DFT results

SrTiI₂ (P3̄m1) (at the lattice parameters of SrZrI₂) was studied in GGA-PBEsol, where its magnetic moment equals 0.09 μB per atom.
Within EAM (force field), B2 W₀.₅Mo₀.₅ (-4.5% uniaxial deformation along [111], cell otherwise fixed) is found to have an energy relative to the unstrained cell of 53.61 meV/atom and a uniaxial stress, positive in tension of -25.64 GPa.
SnMgO₂ (P4mm) was studied in DFT-LDA (remark: doubtful: it includes the strain energy of another functional's geometry), where its formation energy equals -2.05 eV per atom.
RhNiCu (P3m1) was studied in SevenNet-0 (machine-learned potential) (remark: without LO-TO splitting), where its highest zone-center phonon equals 253 cm⁻¹.
Within r²SCAN, TiTaC₂ (C2/m) is found to have a shortest distance from C to its first shell of neighbours of 2.167 Å and a longest distance from C to its first shell of neighbours of 2.239 Å.
AgPd₂Sn (F4̄3m) (at the lattice parameters of AgCu₂Sn) was studied in GGA-PBEsol, where its mean distance to the nearest neighbour equals 2.717 Å and its mean distance from the Pd site to its 8 nearest neighbours equals 2.717 Å.
Within PET-MAD-S 1.6 (machine-learned potential), HfMo4CN4 (Imm2) is found to have a lowest optical phonon at the zone centre (negative if imaginary) of -99.32 cm⁻¹.
Within DFT-LDA, Ge₅Si (P3̄m1) (-2% biaxial strain parallel to (0001)) is found to have a volume of 20.6 Å³ per atom.
Within LAK, Sn2Pb3Ge5 (I-4m2) is found to have a formation energy of 0.15 eV per atom.
Within GGA-PBE, ScBi2AlO6 (R3) is found to have a formation energy of -2.18 eV per atom.
Within PET-OMat-S (machine-learned potential), K₂NiO₂ (I4/mmm) (-3% biaxial strain in (001), no Poisson relaxation) (remark: without LO-TO splitting) is found to have a highest zone-center phonon of 779 cm⁻¹.
ordered W₀.₅Mo₀.₅S₂ (P6̄m2) was studied in r2SCAN+rVV10, where its volume equals 18.1 Å³ per atom.
BeHg2Mg2Te5 (R3m) was studied in PET-OMAD-S (machine-learned potential) (remark: without LO-TO splitting), where its highest zone-center phonon equals 460 cm⁻¹.
ordered CsCdCl₁.₅I₁.₅ (P4̄m2) was studied in GGA-PBEsol, where its formation energy equals -1.44 eV per atom.
LaO (Fm3̄m) (at the lattice parameters of CeO) was studied in GGA-PBEsol, where its mean Fermi velocity equals 7.898 10⁵ m/s.
When CdSe (F-43m) is measured, the band gap is 1.7 eV (zincblende, 300 K). zinc-blende CdSe was studied in HSE, where its computed smallest direct gap equals 1.429 eV.
Within DFT-LDA, CaPbNb₂O₆ (Amm2) is found to have a density of states within about 0.2 eV of the Fermi level of 0.321 states/eV per atom.
TaMnRhAl (F4̄3m) (at the lattice parameters of TaMnCoAl) was studied in GGA-PBE (remark: doubtful: the gap is so narrow that the bands may be crossed or inverted), where its computed band gap equals 0.09 eV.
Ti₄PdPt₃Sn₄ (P4̄3m) (shear strain of +6.75% between the [110] and [001] directions) was studied in BLYP, where its computed band gap equals 0.54 eV.
Ge₆Si₅C (P3m1) (P = 5 GPa) was studied in GGA-PBEsol, where its volume equals 18.8 Å³ per atom.
Within rVV10, GeCdS2 (P4/mmm) is found to have a bulk modulus of 68 GPa.
RbAu₃Se₂ (P3̄m1) (+1.2% biaxial strain parallel to (0001)) was studied in LDA+SOC, where its electron effective mass equals 0.30 electron masses.
Within r²SCAN, PdNiAg₂ (Pmmm) (+0.8% biaxial strain parallel to (010)) is found to have a magnetic moment of 0.21 μB per atom.
Within rVV10, ordered W₀.₅Mo₀.₅Te₂ (P6̄m2) (remark: without LO-TO splitting) is found to have a highest zone-center phonon of 271 cm⁻¹.